## AlMe2Cl adsorbed on the bare Re(0001) surface, coverage 0.95 per nm², intact
r2SCAN+rVV10 results
remark: this method missed its lab check; at best metastable, as a reacted form is lower in r2SCAN+rVV10
adsorption energy relative to half a free dimethylaluminium chloride molecule, [AlMe2Cl]2: -1.52 eV